InP [F-43m], In vacancy at the In core of the 30° Shockley partial, Burgers vector 1/6⟨112⟩, line along ⟨110⟩, glide plane (111), core structure: glide set, with its core atoms paired along the line, one defect per 16.7 Å of line by r2SCAN meta-GGA (remark: this method missed its lab check in Si; the core shifts or is rebuilt, so it depends on the defects' spacing; a neighbour fills the vacancy at the core or in the bulk) → binding energy to the dislocation (positive if they attract, charge 0) 1.96 eV
GaN (gallium nitride) [P6$_{3}$mc], Ga-site Zn at an a+c mixed threading dislocation (TMD), Burgers vector b = 1/3⟨11-23⟩, ξ ∥ [0001], glide plane (1-100), most stable core structure found, defect spacing of 10.4 Å along the dislocation line by dielectric-dependent r2SCAN hybrid on r2SCAN geometries (remark: the same calculation in r2SCAN missed its lab check in Si; may not be converged with the cell's size) → binding energy to the dislocation (positive if they attract, charge -1) 0.78 eV